Simulation summary

ZnInGeAs₃ (No. 8) | r2SCAN+rVV10 | total magnetic moment per atom 0.0 μB per atom
pyrochlore Tl₂Ge₂O₇ | r2SCAN+rVV10 | total magnetic moment per atom 0.0 μB per atom